Simulation summary

cubic W [Im-3m, No. 229] (under [210] uniaxial tensile stress) was studied in r2SCAN meta-GGA, where its volume change (at 15% tensile strain) equals 5.6 %.

Within r2SCAN meta-GGA, RuAl [Pm-3m] (in biaxial tension in (110), equal strains in the plane, free along its normal) (remark: run without spin, though a magnetic state lies lower at the highest stress; past the first instability in r2SCAN) is found to have a volume change (at 8% biaxial strain) of 10.0 %, a volume change (at 10% biaxial strain) of 12.1 %, a volume change (at 11.1% biaxial strain) of 12.9 %, a volume change (at 12% biaxial strain) of 13.4 %, a volume change (at 13% biaxial strain) of 13.8 % and a volume change (at 14% biaxial strain) of 13.8 %.

cubic Al [Fm-3m, No. 225] (under negative hydrostatic pressure) was studied in r2SCAN meta-GGA, where its volume change (at 12% mean linear strain) equals 40.5 %, its volume change (at 14% mean linear strain) equals 48.2 % and its volume change (at 16% mean linear strain) equals 56.1 %.

Within r2SCAN meta-GGA, cubic Ir [Fm-3m, No. 225] (pulled along [111] under a steady isostatic pressure of 8 GPa, otherwise free to deform, stress and strain zeroed after pressurization) is found to have a volume change (at 1% tensile strain) of 0.6 %, a volume change (at 2.5% tensile strain) of 1.5 %, a volume change (at 5% tensile strain) of 3.1 % and a volume change (at 7.5% tensile strain) of 4.8 %.

An ordered alloy with silicon at a site fraction x = 1/8 on the arsenic sublattice of AsGa [F-43m, No. 216] (electrically neutral F-43m cell of Ga8As7Si, tensile test along [111], fully relaxed apart from the imposed strain) was studied in r2SCAN meta-GGA, where its volume change (at 15% tensile strain) equals 10.6 %, its volume change (at 16.6% tensile strain) equals 12.1 %, its volume change (at 17.5% tensile strain) equals 13.0 %, its volume change (at 18.8% tensile strain) equals 14.2 % and its volume change (at 20% tensile strain) equals 15.5 %.

Si [Fd-3m] (in shear on (111) along [11-2], other stresses relaxed) was studied in r2SCAN meta-GGA, where its volume change (at 1.4% shear strain) equals 0.0 %, its volume change (at 3.5% shear strain) equals 0.0 %, its volume change (at 7% shear strain) equals -0.1 %, its volume change (at 10.5% shear strain) equals -0.3 %, its volume change (at 14% shear strain) equals -0.6 % and its volume change (at 17.5% shear strain) equals -1.0 %.

Within r2SCAN meta-GGA, cubic Cu [Fm-3m, No. 225] (pulled along [111] under a steady isostatic pressure of 4 GPa, otherwise free to deform, stress and strain zeroed after pressurization) (remark: past the first instability in r2SCAN) is found to have a volume change (at 22.5% tensile strain) of 14.9 %, a volume change (at 25% tensile strain) of 16.8 %, a volume change (at 27.5% tensile strain) of 18.8 % and a volume change (at 30% tensile strain) of 20.6 %.

Within r2SCAN meta-GGA, cubic InP [F-43m, No. 216] (under uniaxial compression along [100], all other stress components relaxed) is found to have a volume change (at 24% compressive strain) of -8.1 %, a volume change (at 26% compressive strain) of -9.1 %, a volume change (at 28% compressive strain) of -10.2 % and a volume change (at 30% compressive strain) of -11.3 %.

tetragonal MoSi2 [I4/mmm, No. 139] (C11b phase, tensile loading in the [100] direction with the other stresses relaxed, hydrostatic pressure fixed at 4 GPa, stress and strain measured from the hydrostatically loaded state) was studied in r2SCAN meta-GGA (remark: past the first instability in r2SCAN), where its volume change (at 15% tensile strain) equals 9.2 %, its volume change (at 16.2% tensile strain) equals 9.7 %, its volume change (at 17.5% tensile strain) equals 9.7 % and its volume change (at 20% tensile strain) equals 8.5 %.

Within r2SCAN meta-GGA, AlN [P63mc] (wurtzite structure, in compression along [2-1-10], other stresses relaxed) (remark: past the first instability in r2SCAN) is found to have a volume change (at 16% compressive strain) of -10.8 %, a volume change (at 18% compressive strain) of -12.3 %, a volume change (at 20% compressive strain) of -14.3 %, a volume change (at 22% compressive strain) of -15.9 %, a volume change (at 24% compressive strain) of -17.9 % and a volume change (at 26% compressive strain) of -19.6 %.

LiNbO3 [R3c] (LiNbO3-type structure, in compression along [10-10], other stresses relaxed) was studied in r2SCAN meta-GGA (remark: past the peak, where the crystal may have given way; past the first instability in r2SCAN), where its volume change (at 22.5% compressive strain) equals -12.7 %.

Within r2SCAN meta-GGA, cubic Ru [Fm-3m, No. 225] (under [100] uniaxial tensile stress) (remark: past the first instability in r2SCAN) is found to have a volume change (at 7.5% tensile strain) of 3.1 %, a volume change (at 10% tensile strain) of 4.3 %, a volume change (at 12.5% tensile strain) of 5.6 %, a volume change (at 15% tensile strain) of 7.1 %, a volume change (at 17.5% tensile strain) of 8.3 % and a volume change (at 20% tensile strain) of 9.6 %.

Within r2SCAN meta-GGA, cubic NTi [Fm-3m, No. 225] (pulled along [111] under a steady isostatic pressure of 4 GPa, otherwise free to deform, stress and strain zeroed after pressurization) (remark: past the first instability in r2SCAN) is found to have a volume change (at 47.5% tensile strain) of 32.4 %.

orthorhombic NiSi [Pnma, No. 62] (MnP-type, b < a < c, equibiaxial tensile strain in the (010) plane, relaxed along the plane normal) was studied in r2SCAN meta-GGA, where its volume change (at 4% biaxial strain) equals 1.1 %, its volume change (at 6% biaxial strain) equals 1.4 %, its volume change (at 8% biaxial strain) equals 1.5 %, its volume change (at 10% biaxial strain) equals 2.4 %, its volume change (at 12% biaxial strain) equals 3.8 % and its volume change (at 14% biaxial strain) equals 5.4 %.

Within r2SCAN meta-GGA, C [Fd-3m] (in shear on (001) along [100], other stresses relaxed) is found to have a volume change (at 21% shear strain) of 4.0 %, a volume change (at 24.5% shear strain) of 5.5 % and a volume change (at 28% shear strain) of 7.3 %.

SiO2 [P3121] (α-quartz structure, in tension along [0001], other stresses relaxed) was studied in r2SCAN meta-GGA, where its volume change (at 1% tensile strain) equals 0.8 %, its volume change (at 2.5% tensile strain) equals 1.9 %, its volume change (at 5% tensile strain) equals 4.1 %, its volume change (at 7.5% tensile strain) equals 6.5 %, its volume change (at 10% tensile strain) equals 8.9 % and its volume change (at 12.5% tensile strain) equals 9.8 %.

cubic CoSi2 [Fm-3m, No. 225] (cubic fluorite phase, [210] tensile loading, zero lateral and shear stresses) was studied in r2SCAN meta-GGA (remark: past the first instability in r2SCAN), where its volume change (at 27.5% tensile strain) equals 12.0 %, its volume change (at 30% tensile strain) equals 13.3 %, its volume change (at 32.5% tensile strain) equals 14.7 %, its volume change (at 35% tensile strain) equals 16.0 %, its volume change (at 37.5% tensile strain) equals 17.3 % and its volume change (at 40% tensile strain) equals 18.4 %.

Within r2SCAN meta-GGA, cubic Mo [Im-3m, No. 229] (uniaxial deformation normal to the (110) planes, Poisson effect suppressed) is found to have a volume change (at 18% tensile strain) of 18.0 %.

Within r2SCAN meta-GGA, hexagonal NTa [P-6m2, No. 187] (WC-type phase, stretched in the [10-11] direction under uniaxial stress conditions) is found to have a volume change (at 1% tensile strain) of 0.6 %, a volume change (at 2.5% tensile strain) of 1.4 %, a volume change (at 5% tensile strain) of 2.9 %, a volume change (at 7.5% tensile strain) of 4.4 %, a volume change (at 10% tensile strain) of 5.8 % and a volume change (at 11.7% tensile strain) of 6.6 %.

An ordered alloy with silicon at a site fraction x = 1/2 on the germanium sublattice of Ge [Fd-3m, No. 227] (electrically neutral F-43m cell of GeSi, tensile test along [111], fully relaxed apart from the imposed strain) was studied in r2SCAN meta-GGA, where its volume change (at 15% tensile strain) equals 12.3 %, its volume change (at 17.5% tensile strain) equals 14.5 %, its volume change (at 20% tensile strain) equals 16.7 % and its volume change (at 22.5% tensile strain) equals 19.2 %.

hexagonal N4Si3 [P6_3/m, No. 176] (β-Si3N4 type, [0001] tension, other stress components relaxed) was studied in r2SCAN meta-GGA, where its volume change (at 15% tensile strain) equals 8.4 %, its volume change (at 17.5% tensile strain) equals 9.5 %, its volume change (at 20% tensile strain) equals 10.2 %, its volume change (at 22.5% tensile strain) equals 10.6 %, its volume change (at 25% tensile strain) equals 10.5 % and its volume change (at 26.2% tensile strain) equals 9.6 %.